Computed values

With r²SCAN, we obtain for La$_{2}$Pb$_{2}$S$_{3}$OCl$_{2}$ (Pm) (remark: doubtful: the cell and its end members may not have kept one structure) a mixing energy relative to LaPbO$_{2}$Cl and LaPbS$_{2}$Cl in the P21/m structure of 17.77 meV per atom.